With r²SCAN, we obtain for B4As3P (P-43m) a shear elastic modulus of 145 GPa and a Young's modulus E of 328 GPa.